## hexagonal Mo3ZnCdO8 in P6_3mc, (10-10) facet
r2SCAN+U results
valence band maximum below the vacuum level: 4.87 eV

## rhombohedral PtRh3Y3LaSbTe3 in R3m
perturbation theory (r2SCAN) results
electronic contribution to the dielectric constant as entered in AMSET: 17.0

## RbZnBrCl2 in Pnma
r²SCAN results
ε∞ (r2SCAN): 2.81

## tetragonal SnZnOs4Ta2 in P4/mmm, (100) facet
r²SCAN results
specific surface energy: 2.54 J/m^2

## tetragonal Sc5N4F in I4/m
r2SCAN, from the optical spectrum results
intraband plasma energy ħω_p: 4.52 eV

## rhombohedral NdTlS2 in R-3m, carriers: electrons
a thermal average over PBEsol's bands (fitted to HSE06's) results
electron conductivity mass m*c from the HSE06 band structure: 1.121 mₑ

## Ru3Os6Ga3Al3GeSi8 in P-1
r²SCAN results
formation energy per atom: -0.48 eV/atom

## tetragonal V4SrO9 in P4/n
r2SCAN+U results
modulus of rigidity (G): 40 GPa
modulus of elasticity: 96 GPa

## trigonal nitrogen(III) fluoride in P-3
r2SCAN+rVV10 results
cell volume per atom: 13.4 Å³ per atom

## CsSnAs in P63mc
r²SCAN results
formation energy per atom: -0.48 eV/atom

## triclinic Be4Ac3YO10 in P1
r²SCAN results
modulus of rigidity (G): 77 GPa
modulus of elasticity: 197 GPa

## orthorhombic lanthanum yttrium oxide
HSE06 results
formation energy per atom: -3.59 eV/atom